Computed values

The (010) surface of Mg2Cd3S2Se3 [Cm] (4.2 Å film) was studied in r2SCAN, where its calculated E_g equals 2.9 eV.
Within HISS, trigonal GaGeTe3 [No. 162] is found to have a calculated E_g of 0.7 eV.
ZnInGa [C2/m] was studied in r2SCAN, where its calculated E_g equals 0.0 eV.
The (100) surface of Sr2Ca2Bi2S [I4/mmm] (5.2 Å film) was studied in HSE06, where its calculated E_g equals 1.5 eV.
monoclinic ordered CuZn0.5Hg1.5BSe4 [No. 5] was studied in GW (G0W0@r2SCAN), where its calculated E_g equals 0.4 eV.
Within HSE06, rhombohedral LaYBi2 [No. 166] is found to have a calculated E_g of 0.0 eV.
Within HSEsol, a (110) thin film of V2MoMn (ca. 8 Å thick, outermost manganese exchanged for cobalt) is found to have a calculated E_g of 0.0 eV.
isoferroplatinum (FePt3) was studied in HSE06, where its calculated E_g equals 0.0 eV.
Within HSE06, a (110) thin film of YAlSi (≈7-Å-thick layer with the outermost Al substituted by In, indices in the ordered crystal's lattice basis) is found to have a calculated E_g of 0.0 eV.
Within SCAN, orthorhombic Ti3Nb3C2 [No. 25] is found to have a calculated E_g of 0.0 eV.
orthorhombic ordered Sc3Al0.5Ga0.5O [No. 69] was studied in LDA (VWN), where its calculated E_g equals 0.0 eV.
Within mBEEF, the (101) surface of Sc5ZrAu4 [P4/mmm] (9.8 Å film) is found to have a calculated E_g of 0.0 eV.
Within PBEsol, monoclinic ordered Cd0.75Mg0.125Zn0.125S [No. 6] is found to have a calculated E_g of 1.2 eV.
Within HSE06, cubic Ti3Sn [No. 221] is found to have a calculated E_g of 0.0 eV.
Within HISS, orthorhombic WSTe [No. 44] is found to have a calculated E_g of 1.3 eV.
Within BLYP, tetragonal Ti4Co(100) [No. 87] (slab thickness = 14.0 Å) is found to have a calculated E_g of 0.0 eV.
A (10-10) thin film of Ni6Zn2Ge (thickness: approx. 12 Å, indexing: ordered cell) was studied in HISS, where its calculated E_g equals 0.0 eV.
Within PBEsol+D3(BJ), Sr3STeSe [P2/m] is found to have a calculated E_g of 1.8 eV.
monoclinic Pb4S3 [No. 12] was studied in HISS, where its calculated E_g equals 0.0 eV.
tetragonal Mg5PdAg4 [No. 123] was studied in rev-vdW-DF2, where its calculated E_g equals 0.0 eV.
monoclinic Bi2O2Se(100) [No. 15] (slab thickness = 16.5 Å) was studied in HSE06, where its calculated E_g equals 2.2 eV.
monoclinic ordered Rb0.5Na0.5PbSb0.5As0.5 [No. 8] was studied in LDA (remark: doubtful: the gap is so narrow that the bands may be crossed or inverted), where its calculated E_g equals 0.1 eV.
Within HSE06, tetragonal TiRhPtAu(100) [No. 119] (slab thickness = 11.9 Å) is found to have a calculated E_g of 0.0 eV.
Within PBEsol, rhombohedral HfPd3(0001) [No. 166] (slab thickness = 11.5 Å) is found to have a calculated E_g of 0.0 eV.
The (001) surface of BaCaPt [P4/nmm] (16.1 Å film) was studied in r2SCAN, where its calculated E_g equals 0.0 eV.
tetragonal Fe2PtPdNi2(110) [No. 123] (slab thickness = 3.7 Å) was studied in HSE06, where its calculated E_g equals 0.0 eV.
Within PBEsol, tetragonal RhPt [No. 129] is found to have a calculated E_g of 0.0 eV.
hcp Ba [P63/mmc] was studied in HSE06, where its calculated E_g equals 0.0 eV. As measured, Ba (phase not stated) has a band gap of 0 eV (metallic, no gap).
rhombohedral Hf3NbN4(11-20) [No. 166] (slab thickness = 4.7 Å) was studied in HSE06, where its calculated E_g equals 0.0 eV.
Within HSE06, orthorhombic Ca2MgTe2S [No. 71] is found to have a calculated E_g of 2.8 eV.
trigonal SrLaCu2Sb2(11-20) [No. 164] (slab thickness = 8.8 Å) was studied in N12-SX, where its calculated E_g equals 0.0 eV.
Within HSE06+D3(BJ), monoclinic SbAsSSe2 [No. 8] is found to have a calculated E_g of 0.8 eV.